DFT results

Within DFT-r2SCAN, a Ta_Co center in L12 CoPt₃ (1/8 substitution) is found to have a DOS spin polarization near EF of -12.41 % and a highest spin moment of any atom of 2.338 μ_B.
Within optB88-vdW, Ti2Nb2C3N in R-3m is found to have a DOS within ~0.2 eV of EF of 0.347 states/eV per atom.